Simulation summary

[PBE] NaLaTi2O6 (I-42m) (remark: doubtful): mean electron effective mass = 0.75 electron masses